Simulation summary

tin impurity occupying silicon site 1 in plane 4, surrounded by 4 Si, at an amorphous Hf0.50Si0.50 contact on silicon (sample 2) | r2SCAN (our DFT code, on VASP's structure, spin orbit: False) | E_seg relative to the bulk 0 eV | electron barrier height shift 0.045 eV
Si hopping along Si⁰-Si²⁺-O at a Si(001)/SiO2 interface, model A (entry 7: Si-Si 2.40 Å, Si-O-Si 136°) | r2SCAN (CP2K, on a learned potential's structure) | form. energy w.r.t. the atom in c-Si 3.14 eV
the insertion of SiH2 into H3Si-SiH3 | CCSD(T) (PySCF, basis: jul-cc-pV(5+d)Z) | ΔEST of the inserting species 86.40 kJ mol⁻¹
Ir Σ9(114) GB + P_i (site 1) + H_i (site 3) | DFT (r2SCAN) | segregation energy per defect -1.38 eV | interfacial energy of the grain boundary 0.31 J/m2 | GB expansion eGB 0.717 Å
sample 6 of the interface between amorphous Ti0.50(Si,Ge)0.50 and the underlying Si0.5Ge0.5 with As-for-Ge substitution in the film (site 6, adjacent to 5 Ti and 2 Si) | HSE06 + SOC | E_seg relative to the bulk -1.18 eV | electron barrier height shift -0.019 eV
gallium impurity occupying silicon site 1 in plane 3, surrounded by 4 Si, at an amorphous Ti0.50Si0.50 contact on silicon (sample 2) | DFT (r2SCAN) | volume expansion caused by the dopant -0.584 Å³ | energy change remaining after removal of the dopant 0.00055 eV | magnitude of the volume change remaining once the dopant is removed 0.021 Å³
Ge hopping along Si²⁺-O-C(for Si⁴⁺) at a Si(110)/SiO2 interface, model D (across 18: Si-O-Si 140°) | hybrid DFT (HSE06) | form. energy w.r.t. the atom in c-Si 3.15 eV
Σ11(113) CSL boundary in Mo decorated with C in interstice 1 and S in interstice 3 and missing the Mo atom with the most free volume | PET-MAD (a learned potential) | segregation energy per defect -0.8 eV | GB expansion eGB 1.01 Å
H diffusion along Si⁰–Si¹⁺–O in model H of a thick SiO2/Si(001) interface (entry 29, d(Si–Si) = 2.36 Å, ∠Si–O–Si = 145°) | HSE06 (CP2K, on relaxed structures, arrangements: 3, mesh basis: TZV2P) | form. energy w.r.t. the atom in c-Si -0.03 eV
Σ13(510) Cu GB (form II) with V_Cu at the tight site | r2SCAN+rVV10 (VASP, on a learned potential's structure, cutoff ev: 450, mesh ang: 32) | segregation energy per defect -1.57 eV | interfacial energy of the grain boundary 1.01 J/m2
O2 on the Ti(0001) surface with 3/4 monolayer of preadsorbed oxygen | BEEF-vdW (VASP) | O2 dissociation barrier height 0.00 eV | dissociative chemisorption energy ΔE_diss of O2 -9.32 eV | work function prior to adsorption of O2 5.01 eV
oxygen on Ir(111), after 30 L of O2 at 200 K | kinetic Monte Carlo on BEEF-vdW (VASP, hop ceiling: 0.01) | coverage of adsorbed oxygen 0.51 ML
antimony impurity occupying silicon site 4 in plane 2, surrounded by 4 Si, at an amorphous Mo0.33Si0.67 contact on silicon (sample 2) | r2SCAN (our DFT code, unrelaxed, k points: 2, spin orbit: False) | E_seg relative to the bulk -0.72 eV | electron barrier height shift -0.455 eV
P hopping along O-Si⁴⁺-O at a Si(110)/SiO2 interface, model C (around 5: Si-O-Si 129° and 154°) at +2.4% strain | HSE06 (VASP, on a learned potential's structure, mesh: 2) | energy change ΔE of the diffusion jump -0.200 eV
H3Si–F bond activation via CF2 insertion | CCSD(T) at the basis limit | insertion TS energy relative to isolated reactants 79.91 kJ mol⁻¹ | ΔEr -71.22 kJ mol⁻¹
indium impurity occupying silicon site 1 in plane 3, surrounded by 4 Si, at an amorphous Ti0.33Si0.67 contact on silicon (sample 2) | r2SCAN (our DFT code, on VASP's structure) | E_seg relative to the bulk -0.4 eV | electron barrier height shift 0.302 eV